compound; system; method; remark; result
model SiOCH surface (methylated a-SiO2, 2.8 Si-CH3 and 1.4 OH per nm²) bearing O-MoOCl3* formed from O-H* and MoOCl4 with release of HCl; reaction MoOCl3* + H2 → MoHOCl2* + HCl, 1.45 nm² cell; ωB97M-V//r2SCAN+rVV10; "not checked against measurements; one patch of a glass that a learned potential made; the reference surface relaxed to a lower form; the slab may have a lower form"; "transition-state energy relative to the adsorbed state 1.29 eV; transition-state energy relative to the separated reactants 1.21 eV; E(adsorbed products) − E(separated reactants) 0.30 eV; ΔE, separated reactants → separated products 0.53 eV; product desorption energy 0.23 eV"
Si(100)-(2×1), with one NH2 and one H on each dimer, and every NH2 on the same side of the row; reaction N-H* + MgCp2 → N-Mg(C5H5)* + CpH (first ligand exchange), 1.18 nm² cell; rev-vdW-DF2//r2SCAN+rVV10; r2SCAN+rVV10 missed its lab check on barriers; "barrier height ΔE‡ referenced to the adsorbed reactant state 0.77 eV; transition-state energy relative to the separated reactants -0.16 eV; Ea,rev (from adsorbed products) 0.33 eV; overall barrier height including desorption, max(Ej − Ei) over all states i and later states j 0.78 eV"
clean (2×1)-reconstructed Si0.25Ge0.75(001) under −3.0% epitaxial strain, matched to Si; reaction GeH4(g) → GeH3* + H* (dissociative adsorption) at the two atoms of one dimer (bare Si and bare Si), 2.36 nm² cell; r2SCAN+rVV10; "this method missed its lab check on barriers; one random arrangement of the alloy; other bonds change too; the saddle covers only part of the step"; "forward reaction barrier from the adsorbed state 0.42 eV; transition-state energy relative to the separated reactants 0.00 eV"
clean surface of amorphous HfO2; "etch step *Hf + *OH + HCl(g) → *Hf-Cl + H2O(g) (HCl turning OH into H2O; once the site has reacted with 1 HCl), 1.19 nm² cell"; r2SCAN+rVV10; "not checked against measurements; a barrierless path may exist; one patch of a glass that a learned potential made"; "intrinsic barrier from the adsorbed state 0.40 eV; transition-state energy relative to the separated reactants -0.08 eV; Ea,rev (from the adsorbed products) 0.18 eV; highest overall barrier between any state and a later state, with the desorption step counted 0.64 eV"